{"formula": "PrRuSi2", "sg": "P21/m", "xc": "vdW-DF2", "N(E) within ~0.2 eV of EF [states/eV per atom]": 1.565, "spin polarisation in the vicinity of the Fermi level [%]": 71.58, "largest atomic spin magnetic moment [μB]": 1.979}
{"formula": "Ba2SrLaRuZnO8", "sg": "Amm2", "xc": "r2SCAN meta-GGA", "volume per atom [Å³ per atom]": 14.8}
{"formula": "Cs2Li2CdHgSe4", "sg": "C222", "xc": "HSE06 hybrid DFT", "harmonic mean of the directional hole effective masses [m0]": 0.638, "ΔH_mix relative to CsLiHgSe2 (I-4m2) and CsLiCdSe2 (I-4m2) [meV atom⁻¹]": 0.653}
{"formula": "orthorhombic CoGa3Y4", "sg": "Pmm2", "case": "neutral gallium vacancy (site 1 of 3), 32-atom simulation cell", "xc": "HSE06 hybrid DFT", "N(E) within ~0.4 eV of EF [states/eV per atom]": 0.670}
{"formula": "tetragonal Cu2MnRh5", "sg": "I4/mmm", "case": "(100)-oriented surface, 9.4 Å slab", "xc": "r2SCAN meta-GGA", "remark": "doubtful", "work function [eV]": 4.81}
{"formula": "F2O6P2Zr", "case": "hydrogen replacing fluorine in a sheet, 1 out of 6", "xc": "HSE06 hybrid DFT", "remark": "doubtful", "ionization energy [eV]": 8.69}
{"formula": "orthorhombic AgW", "sg": "Cmme", "case": "(100)-oriented surface, 6.3 Å slab", "xc": "r2SCAN+SOC", "N(E) within ~0.2 eV of EF [states/eV per atom]": 0.550}
{"formula": "tetragonal Pd7Si2Y", "sg": "I4/mmm", "case": "(100)-oriented surface, 8.0 Å slab", "xc": "HSE06 hybrid DFT", "computed band gap [eV]": 0.00}
{"formula": "tetragonal CeCuOTe", "sg": "P4/nmm", "xc": "r2SCAN meta-GGA", "remark": "doubtful: it includes the strain energy of another functional's geometry", "ΔHf [eV per atom]": -2.01}
{"formula": "tetragonal HfN2V2W", "sg": "P4mm", "case": "phosphorus replacing nitrogen (next to 4 Hf, 1 V and 1 W), 25% P-doped", "xc": "rSCAN", "N(E) within ~0.4 eV of EF [states/eV per atom]": 0.602}
{"formula": "tetragonal S2Ti", "sg": "I4/m", "case": "neutral sulfur vacancy (site 1 of 2), 36-atom simulation cell", "xc": "DD-r2SCANH", "remark": "doubtful: the moment doesn't fit the electron count, so bands are partly filled on this k-mesh", "computed largest Eg near the Fermi energy [eV]": 0.450, "computed HOMO-LUMO gap [eV]": 0.000, "total spin moment ms of the cell [μB]": 1, "largest atomic spin magnetic moment [μB]": 0.476, "lab value": "undoped S2Ti (C6 (CdI2 type), P-3m1): optical gap = 0.7 eV (298 K, near-stoichiometric, slightly Ti-rich)"}
{"formula": "trigonal Ca2I6Pb", "sg": "P-31m", "case": "neutral iodine vacancy, 27-atom simulation cell", "xc": "r2SCAN+rVV10", "total spin moment ms of the cell [μB]": 1, "largest atomic spin magnetic moment [μB]": 0.335}